GFN1-xTB (tight binding) predicts that Bi₃SbSe₂Te₄ (R3m) (remark: without LO-TO splitting) has a top optical phonon of 218 cm-1.
CHGNet 0.3.0 (machine-learned potential) gives Cu₂NiSc₃ (Cmmm) (at 6 GPa) (remark: without LO-TO splitting) a top optical phonon of 203 cm-1.
rev-vdW-DF2 gives InTa₃ (P4/mmm) (-1.2% biaxial strain in the (100) plane) (remark: without LO-TO splitting) a top optical phonon of 182 cm-1.
PBEsol gives PdPtRuNb (Pmmm) (remark: doubtful: differences from other cells or methods may come from unequal k-meshes, smearings or other settings; without LO-TO splitting) a top optical phonon of 216 cm-1.
r2SCAN gives L12 Al₃Y (Pm-3m) (remark: without LO-TO splitting) a top optical phonon of 304 cm-1.
PET-OMat-S (machine-learned potential) gives Al₃InNSb₃ (R3m) (remark: without LO-TO splitting) a top optical phonon of 536 cm-1.
HSE06 predicts that ordered InP₀.₄As₀.₆ (Cm) (at 1.5 GPa) (remark: without LO-TO splitting) has a top optical phonon of 333 cm-1.
r2SCAN gives MgCaSeS (Amm2) (remark: without LO-TO splitting) a top optical phonon of 354 cm-1.
PBEsol gives Al₂Ag₂STeSe₂ (C2) (+1% biaxial strain in the (001) plane, other dimensions held) (remark: without LO-TO splitting) a top optical phonon of 391 cm-1.
optB88-vdW predicts that ScInO₃ (Imma) (remark: without LO-TO splitting) has a top optical phonon of 663 cm-1.
HSE06 predicts that Al₆WNbTi₄ (C2/m) (remark: without LO-TO splitting) has a top optical phonon of 343 cm-1.
PBEsol gives Ga2AlP2As (I-4m2) (remark: without LO-TO splitting) a top optical phonon of 430 cm-1.
PET-OMAD-S (machine-learned potential) gives PtRhIrTi (Pmmm) (+3% uniaxial strain along [100], other dimensions held) (remark: without LO-TO splitting) a top optical phonon of 201 cm-1.
PBEsol predicts that AlWMo (I4mm) (remark: without LO-TO splitting) has a top optical phonon of 344 cm-1.
PET-OMat-S (machine-learned potential) predicts that AlBAsSb (Pmm2) (remark: without LO-TO splitting) has a top optical phonon of 537 cm-1.
r2SCAN gives Zr₄CN₃ (R-3m) (+3% shear strain between [0001] and [1-100]) (remark: without LO-TO splitting) a top optical phonon of 606 cm-1.
PBEsol predicts that Mg₂SbN (R-3m) (remark: without LO-TO splitting) has a top optical phonon of 482 cm-1.
r2SCAN gives Ba2CuPdGe6 (Amm2) (remark: without LO-TO splitting) a top optical phonon of 206 cm-1.
r2SCAN gives NbSnHf₂O₈ (Cmm2) (remark: without LO-TO splitting) a top optical phonon of 764 cm-1.
PBEsol gives ZnMg₄S₄Te (I-4) (remark: without LO-TO splitting) a top optical phonon of 342 cm-1.
HSE06+D3 predicts that NaBO₂ (C2/c) (on the lattice of AgBO2) (remark: without LO-TO splitting) has a top optical phonon of 1278 cm-1.
WC predicts that RhAgRb₂H₆ (P-3m1) (remark: without LO-TO splitting) has a top optical phonon of 1823 cm-1.
HSE06 gives CdCN2 (I-42d) (remark: without LO-TO splitting) a top optical phonon of 2100 cm-1.
PBEsol predicts that ZrBi₂CaO₆ (R3) (at 4.5 GPa) (remark: without LO-TO splitting) has a top optical phonon of 653 cm-1.